We ran r²SCAN+U on MgVO3 (space group P-1) (temperature: 600) (remark: without scattering by spins) and found that its lattice thermal conductivity along the most conductive direction at 600 K (BTE, r2SCAN+U) is 6.23 W/(m K), its r2SCAN+U BTE mean phonon thermal conductivity at 600 K neglecting phonon-isotope scattering is 5.63 W/(m K), its κ_L along a at 600 K (BTE, r2SCAN+U) is 5.48 W/(m K), its b-axis lattice thermal conductivity κ_l at T = 600 K from Boltzmann transport theory at the r²SCAN+U level is 5.46 W/(m K) and its phonon thermal conductivity in the c direction at 600 K from the BTE with r2SCAN+U force constants is 5.45 W/(m K). We ran r²SCAN+U on actinium vanadium oxide (AcVO4) (space group #14) (temperature: 600) and found that its lattice thermal conductivity along the most conductive direction at 600 K (BTE, r2SCAN+U) is 1.68 W/(m K), its r2SCAN+U BTE mean phonon thermal conductivity at 600 K neglecting phonon-isotope scattering is 1.45 W/(m K), its r2SCAN+U BTE 4ph share of heat-carrying phonon scattering at T = 600 K is 13.7 %, its thermal-conductivity-weighted median phonon mean free path Λ_50 at 600 K (Boltzmann transport, r2SCAN with Hubbard U) is 8.5 nm, its κ_L along a at 600 K (BTE, r2SCAN+U) is 1.32 W/(m K) and its b-axis lattice thermal conductivity κ_l at T = 600 K from Boltzmann transport theory at the r²SCAN+U level is 1.36 W/(m K). When MgV2O4 (space group I41/a) (temperature: 600) is calculated with r²SCAN+U (remark: without scattering by spins), the lattice thermal conductivity along the most conductive direction at 600 K (BTE, r2SCAN+U) is 15.04 W/(m K), the r2SCAN+U BTE mean phonon thermal conductivity at 600 K neglecting phonon-isotope scattering is 14.96 W/(m K), the κ_L along a at 600 K (BTE, r2SCAN+U) is 14.85 W/(m K), the b-axis lattice thermal conductivity κ_l at T = 600 K from Boltzmann transport theory at the r²SCAN+U level is 14.85 W/(m K) and the phonon thermal conductivity in the c direction at 600 K from the BTE with r2SCAN+U force constants is 15.04 W/(m K).